Simulation summary

| Compound | System | Theory | Remark | Oxygen-17 quadrupole coupling constant (QCC) [MHz] | Voronoi spin population of the atom [electrons] |
|---|---|---|---|---|---|
| alpha-Al₂O₃ | hafnium replacing aluminum complexed with magnesium replacing aluminum, charge -1, spin 1/2, about C3 symmetry, nucleus: O with 3 Al at 1.83 to 1.96 Å and 1 Hf at 2.05 Å, 2.05 Å from the atom with the most spin, mean of 3 alike | r²SCAN on HSE06 geometries | - | 2.62 | 0.046 |
| m-HfO₂ | sulfur replacing oxygen complexed with fluorine in an interstitial position, charge 0, spin 1/2, on the O site with 3 Hf at a mean 2.08 Å, about C1 symmetry, nucleus: O with 3 Hf at 2.11 to 2.14 Å and 1 S at 2.24 Å, 2.24 Å from the atom with the most spin | r²SCAN on HSE06 geometries | this charge is never the stable one | -2.83 | 0.250 |
| monoclinic ZrO₂ | chlorine replacing oxygen complexed with an oxygen vacancy defect, charge +2, spin 1/2, on the O site with 3 Zr at a mean 2.09 Å and the O site with 3 Zr at a mean 2.09 Å, about C1 symmetry, nucleus: O with 4 Zr at 2.08 to 2.33 Å, 5.63 Å from the atom with the most spin | r²SCAN on HSE06 geometries | - | 0.95 | 0.008 |